Simulation summary

1. PaZrOs [I4mm]: r2SCAN formation energy -0.17 eV per atom
2. YNi2Au3 [C2221]: r2SCAN formation energy -0.48 eV per atom
3. Mg2CrTiN4 [C2/m]: r2SCAN formation energy -1.20 eV per atom
4. MgSiO3 [Cmme]: r2SCAN formation energy -3.00 eV per atom [lab value: MgSiO3 (enstatite, Pbca): formation enthalpy -1550 kJ/mol (298 K)]
5. NiTe [R3m]: r2SCAN+rVV10 formation energy -0.21 eV per atom [lab value: NiTe (NiAs type, P63/mmc): formation enthalpy -37.6 kJ/mol (298 K)]
6. Cs4Ag2WSiS8 [C2]: HSE06 formation energy -0.95 eV per atom
7. Fe2SiO5 [I41/amd]: r2SCAN formation energy -2.10 eV per atom
8. MnAl2O5 [Cc]: HSE06 formation energy -2.56 eV per atom
9. Ti2BC [C2/m]: r2SCAN formation energy -0.96 eV per atom
10. hexagonal MnNiGa [P63/mmc]: r2SCAN formation energy -0.37 eV per atom
11. CrVO(PO4) [C2/c]: r2SCAN formation energy -2.45 eV per atom
12. Cu2TiO3(SeO3) [P-1]: r2SCAN+rVV10 formation energy -1.49 eV per atom
13. HfTi3O5 [P-1]: r2SCAN+U formation energy -2.90 eV per atom
14. NbMoMn3P5 [Pnnm]: r2SCAN+rVV10 formation energy -0.71 eV per atom
15. CaTe [P63/mmc]: r2SCAN formation energy -1.89 eV per atom [lab value: CaTe (NaCl type, Fm-3m): formation enthalpy -65 kcal/mol (298 K)]
16. Ca9Nb7O24 [P-1]: r2SCAN formation energy -3.12 eV per atom
17. In2VAsSe6 [P21/m]: r2SCAN+rVV10 formation energy -0.60 eV per atom
18. Bi2Mg10Te7 [C2]: r2SCAN+rVV10 formation energy -0.80 eV per atom
19. HgGe2Bi2 [P1]: r2SCAN+rVV10 formation energy 0.04 eV per atom
20. CoPt2Te4 [P-3m1]: r2SCAN+rVV10 formation energy -0.34 eV per atom
21. ScGaHfO5 [Pnnm]: r2SCAN formation energy -3.19 eV per atom
22. Au8Bi [P4/nmm]: r2SCAN formation energy 0.01 eV per atom
23. WMn2Al2Si4 [I4/mmm]: r2SCAN formation energy -0.28 eV per atom
24. LaNbO3 [Pma2]: r2SCAN formation energy -3.23 eV per atom